Calculated properties

Calculations on intermetallic Ti3Mo5Rh2 (#123) with r²SCAN yield a minimum plasma energy ħω_p over all directions of 2.65 eV, a largest principal plasma frequency of 4.30 eV, a plasma frequency for light polarized along a of 4.30 eV, an unscreened plasma frequency along b of 4.30 eV, a plasma frequency ωp along c of 2.65 eV and a square root of the Fermi-surface average of v_F² of 3.19 10⁵ m/s. With r²SCAN, we obtain for intermetallic La5Rh3 (#82) a minimum plasma energy ħω_p over all directions of 0.80 eV, a largest principal plasma frequency of 1.16 eV, a ρλ product of 64.6 10⁻¹⁶ Ω m², a resistivity–mean free path product along the most favorable axis of 55.4 10⁻¹⁶ Ω m², a worst-axis ρλ product of 96.4 10⁻¹⁶ Ω m² and a Fermi speed of 1.30 10⁵ m/s. Calculations on intermetallic CaY4PtAu9 (#107) with r²SCAN yield a minimum plasma energy ħω_p over all directions of 4.00 eV, a largest principal plasma frequency of 4.39 eV, a plasma frequency for light polarized along a of 4.39 eV, an unscreened plasma frequency along b of 4.39 eV, a plasma frequency ωp along c of 4.00 eV and a square root of the Fermi-surface average of v_F² of 6.29 10⁵ m/s. With r²SCAN, we obtain for L10 MnIr (#123) a minimum plasma energy ħω_p over all directions of 4.18 eV, a largest principal plasma frequency of 5.54 eV, a plasma frequency for light polarized along a of 5.54 eV, an unscreened plasma frequency along b of 5.54 eV, a plasma frequency ωp along c of 4.18 eV and a square root of the Fermi-surface average of v_F² of 5.42 10⁵ m/s. With r²SCAN, we obtain for sodium hafnium sulfide (NaHfS2) (#194) a minimum plasma energy ħω_p over all directions of 0.99 eV, a largest principal plasma frequency of 1.56 eV, a ρλ product of 68.0 10⁻¹⁶ Ω m², a resistivity–mean free path product along the most favorable axis of 52.9 10⁻¹⁶ Ω m², a worst-axis ρλ product of 158.6 10⁻¹⁶ Ω m² and a square root of the Fermi-surface average of v_F² of 2.28 10⁵ m/s. With r²SCAN, we obtain for Co3GeSi5 (P3m1) a minimum plasma energy ħω_p over all directions of 5.55 eV, a largest principal plasma frequency of 6.33 eV, a square root of the Fermi-surface average of v_F² of 7.42 10⁵ m/s, a ρλ product of 10.1 10⁻¹⁶ Ω m², a resistivity–mean free path product along the most favorable axis of 9.3 10⁻¹⁶ Ω m² and a worst-axis ρλ product of 12.1 10⁻¹⁶ Ω m². With r²SCAN, we obtain for rhodium silicide (Rh2Si) (#225) a minimum plasma energy ħω_p over all directions of 7.89 eV, a largest principal plasma frequency of 7.89 eV, a square root of the Fermi-surface average of v_F² of 7.85 10⁵ m/s, a ρλ product of 6.4 10⁻¹⁶ Ω m², a resistivity–mean free path product along the most favorable axis of 6.4 10⁻¹⁶ Ω m² and a worst-axis ρλ product of 6.4 10⁻¹⁶ Ω m². With r2SCAN+rVV10, we obtain for copper magnesium selenide (CuMg2Se6) (#58) a minimum plasma energy ħω_p over all directions of 1.87 eV, a largest principal plasma frequency of 2.11 eV, a plasma frequency for light polarized along a of 2.11 eV, an unscreened plasma frequency along b of 1.96 eV, a plasma frequency ωp along c of 1.87 eV and a square root of the Fermi-surface average of v_F² of 2.70 10⁵ m/s.